formula	case	theory	remark	result
bare Pt(111)	reaction HfCl4 → HfCl3* + Cl* at a full inhibitor layer of acetic acid (bound by AcOH → C2H3O2* + ½ H2; 7.2 per nm²), less one molecule per cell,, 1.67 nm² cell, gas at 10 Pa	transition-state theory on r²SCAN+rVV10	not checked against measurements; an inhibitor lifts off the surface, over an unknown barrier; includes a rearrangement of the surface; the inhibitors move aside, over an unknown barrier; with estimated vibrations	Arrhenius activation energy referenced to the adsorbed state at 250 °C 0.16 eV; log10 of the prefactor of the reaction from the adsorbed state in s⁻¹ at 250 °C 13.1; log10[k(250 °C)/s⁻¹] for the adsorbed precursor state reacting 11.6; log10 of the back-reaction rate constant in s⁻¹ at 250 °C 7.7; lg(rf / s⁻¹) per site, reverse reaction excluded, T = 250 °C 4.1
dried amorphous SiO2, with strained, exposed Si and 1.4 free OH per nm²	reaction SnCl4 → SnCl3* + Cl* (opening one of the surface's Si-O bonds), 1.45 nm² cell, gas at 10 Pa	transition-state theory on rev-vdW-DF2//r²SCAN+rVV10	this method missed its lab check on sticking probabilities; an unconfirmed saddle; one patch of a glass that a learned potential made; the slab has a lower form; with estimated vibrations	Arrhenius activation energy referenced to the adsorbed state at 250 °C 0.65 eV; log10[k(250 °C)/s⁻¹] for the adsorbed precursor state reacting 6.9; log10 of the back-reaction rate constant in s⁻¹ at 250 °C -7.3; base-10 logarithm of the reactive sticking coefficient, 250 °C -4.4
bare amorphous HfO2	reaction MoCl5 → MoCl4* + Cl* at a full inhibitor layer of butanethiol (bound by BuSH → C4H9S* + H*; 0.8 per nm²), 1.19 nm² cell, gas at 10 Pa	transition-state theory on HSE06-D3(BJ)//r²SCAN+rVV10	not checked against measurements; from a constrained structure, not a true saddle; its electronic state is in doubt; one patch of a glass that a learned potential made; with estimated vibrations	Arrhenius activation energy referenced to the adsorbed state at 400 °C 0.33 eV; log10[k(400 °C)/s⁻¹] for the adsorbed precursor state reacting 10.7; log10 of the back-reaction rate constant in s⁻¹ at 400 °C 8.0; lg(rf / s⁻¹) per site, reverse reaction excluded, T = 400 °C 4.1
amorphous Si3N4, surface groups: 4.3 NH2/nm² + 4.3 NH/nm²	reaction N-H* + MoCl5 → N-MoCl4* + HCl at a full inhibitor layer of butylamine (bound by BuNH2 → C4H11N*; 1.7 per nm²), less one molecule per cell,, A = 1.16 nm², P = 10 Pa	transition-state theory on HSE06-D3(BJ)//r²SCAN+rVV10	not checked against measurements; an unconfirmed saddle; its edge-sharing tetrahedra may be unusually reactive; one patch of a glass that a learned potential made; the slab has a lower form; with estimated vibrations	Arrhenius activation energy referenced to the adsorbed state at 400 °C 0.28 eV; log10[k(400 °C)/s⁻¹] for the adsorbed precursor state reacting 11.1; base-10 logarithm of the reactive sticking coefficient, 400 °C 0.0
clean Mo(110) surface	reaction Mo(CO)6 → Mo(CO)5* + CO* at a full inhibitor layer of trimethoxy(propyl)silane (bound by Si(nPr)(OMe)3 → SiC5H13O2* + CH2O* + ½ H2; 2.0 per nm²), A = 1.54 nm², P = 10 Pa	transition-state theory on optB88-vdW//r²SCAN+rVV10	not checked against measurements; from a constrained structure, not a true saddle; other bonds change too; the inhibitors move aside, over an unknown barrier; the top may be a constrained point on the way into the layer; with estimated vibrations	Arrhenius activation energy referenced to the adsorbed state at 250 °C 1.04 eV; log10[k(250 °C)/s⁻¹] for the adsorbed precursor state reacting 2.1; log10 of the back-reaction rate constant in s⁻¹ at 250 °C -10.3; base-10 logarithm of the reactive sticking coefficient, 250 °C -8.5
bare Co(0001)	reaction Ru(tmm)(CO)3 → C7H5O3Ru* + H* (by C-H scission; Ru(tmm)(CO)3 = tricarbonyl(trimethylenemethane)ruthenium), 0.84 nm² cell, gas at 10 Pa	transition-state theory on r²SCAN+rVV10	this method missed its lab check on sticking probabilities; the adsorbed molecule has a nearly broken bond; with estimated vibrations	Arrhenius activation energy referenced to the adsorbed state at 250 °C 0.50 eV; log10 of the prefactor of the reaction from the adsorbed state in s⁻¹ at 250 °C 13.3; log10[k(250 °C)/s⁻¹] for the adsorbed precursor state reacting 8.4
bare Cu(111)	reaction Ru(EtCp)2 → C14H17Ru* + H* (by C-H scission; Ru(EtCp)2 = bis(ethylcyclopentadienyl)ruthenium) at a full inhibitor layer of acetylacetone (enol) (bound by Hacac → C5H7O2* + ½ H2; 2.7 per nm²), less one molecule per cell,, 1.48 nm² cell, gas at 10 Pa	transition-state theory on optB88-vdW//r²SCAN+rVV10	not checked against measurements; the inhibitors move aside, over an unknown barrier; with estimated vibrations	Arrhenius activation energy referenced to the adsorbed state at 250 °C 1.82 eV; log10[k(250 °C)/s⁻¹] for the adsorbed precursor state reacting -3.6; log10 of the back-reaction rate constant in s⁻¹ at 250 °C 8.3; base-10 logarithm of the reactive sticking coefficient, 250 °C -12.2
clean Ru(0001) surface	reaction MoCl5 → MoCl4* + Cl* at a full inhibitor layer of 3-hexyne (bound by hexyne → C6H9* + ½ H2; 3.2 per nm²), less one molecule per cell,, A = 1.57 nm², P = 10 Pa	transition-state theory on optB88-vdW//r²SCAN+rVV10	not checked against measurements; an unconfirmed saddle; with estimated vibrations	Arrhenius activation energy referenced to the adsorbed state at 400 °C 0.63 eV; log10[k(400 °C)/s⁻¹] for the adsorbed precursor state reacting 8.5; base-10 logarithm of the reactive sticking coefficient, 400 °C 0.0
native oxide of Co metal (wurtzite CoO(0001) model, 5.7 bridging OH groups per nm²)	reaction O-H* + MoO2Cl2 → O-MoO2Cl* + HCl at a full inhibitor layer of acetic acid (bound by AcOH + OH* → C2H3O2* + H2O; 5.7 per nm²), less one molecule per cell,, A = 1.40 nm², P = 10 Pa	transition-state theory on HSE06-D3(BJ)//r²SCAN+rVV10	not checked against measurements; a higher saddle may lie on the way; with estimated vibrations	Arrhenius activation energy referenced to the adsorbed state at 400 °C 0.83 eV; log10[k(400 °C)/s⁻¹] for the adsorbed precursor state reacting 7.0; log10 of the back-reaction rate constant in s⁻¹ at 400 °C 9.5; base-10 logarithm of the reactive sticking coefficient, 400 °C 0.0
AlN(0001), with NH2 on three in four of the top Al atoms and NH3 on the rest	reaction N-H* + Ru(cymene)(chd) → N-Ru(cymene)(chd·H)* (Ru(cymene)(chd) = (1,3-cyclohexadiene)(p-cymene)ruthenium), 1.00 nm² cell, gas at 10 Pa	transition-state theory on rev-vdW-DF2//r²SCAN+rVV10	this method missed its lab check on sticking probabilities; a higher saddle may lie on the way; a lower path may exist; crowded by its periodic images; the polar slab has an unscreened field	Arrhenius activation energy referenced to the adsorbed state at 250 °C 2.18 eV; log10[k(250 °C)/s⁻¹] for the adsorbed precursor state reacting -9.1; lg(rf / s⁻¹) per site, reverse reaction excluded, T = 250 °C -16.3
clean W(110) surface	reaction Mo(NtBu)2(NMe2)2 → Mo(NtBu)2(NMe2)* + NMe2* (Mo(NtBu)2(NMe2)2 = bis(tert-butylimido)bis(dimethylamido)molybdenum) at a full inhibitor layer of trimethoxy(propyl)silane (bound by Si(nPr)(OMe)3 → SiC5H13O2* + CH2O* + ½ H2; 2.0 per nm²), less one molecule per cell,, A = 1.48 nm², P = 10 Pa	transition-state theory on optB88-vdW//r²SCAN+rVV10	not checked against measurements; a higher saddle may lie on the way; an unconfirmed saddle; the reference layer relaxed to a lower form; with estimated vibrations	Arrhenius activation energy referenced to the adsorbed state at 250 °C 0.56 eV; log10[k(250 °C)/s⁻¹] for the adsorbed precursor state reacting 7.7; log10 of the back-reaction rate constant in s⁻¹ at 250 °C 8.8; lg(rf / s⁻¹) per site, reverse reaction excluded, T = 250 °C 4.0
bare TiN(100) surface	reaction [C5H7O2]* + Ru(PhEt)(Et-chd) → [C5H7O2]Ru(PhEt)* + Et-chd (Ru(PhEt)(Et-chd) = (1-ethyl-1,4-cyclohexadiene)(ethylbenzene)ruthenium) at a full inhibitor layer of acetylacetone (enol) (bound by Hacac → C5H7O2* + ½ H2; 3.4 per nm²), A = 1.78 nm², P = 10 Pa	transition-state theory on rev-vdW-DF2//r²SCAN+rVV10	not checked against measurements; from a constrained structure, not a true saddle; with estimated vibrations	Arrhenius activation energy referenced to the adsorbed state at 250 °C 5.35 eV; log10[k(250 °C)/s⁻¹] for the adsorbed precursor state reacting -37.7; base-10 logarithm of the reactive sticking coefficient, 250 °C -52.1